r2SCAN predicts that Ca2BN2Cl (space group Pnma) (at 600 K) has a cubic anharmonic force as a percentage of the harmonic force at classical thermal displacements of 23, a percent of heat-carrying phonon scattering due to four-phonon processes of 20 and a Wigner coherence term as a percentage of total κ_L of 21.
r2SCAN gives tetragonal Ag2MgSnS4 (space group I-4, tetragonal) (at 300 K) a cubic anharmonic force as a percentage of the harmonic force at classical thermal displacements of 23, a percent of heat-carrying phonon scattering due to four-phonon processes of 34 and a Wigner coherence term as a percentage of total κ_L of 16.
r2SCAN gives monoclinic LiBa2B5O10 (space group P21/m, monoclinic) (at 600 K) a cubic anharmonic force as a percentage of the harmonic force at classical thermal displacements of 18, a percent of heat-carrying phonon scattering due to four-phonon processes of 21 and a Wigner coherence term as a percentage of total κ_L of 37.
r2SCAN predicts that cubic ZrRhBi (space group F-43m, cubic) (at 300 K) has a cubic anharmonic force as a percentage of the harmonic force at classical thermal displacements of 14, a percent of heat-carrying phonon scattering due to four-phonon processes of 4 and a Wigner coherence term as a percentage of total κ_L of 0.00.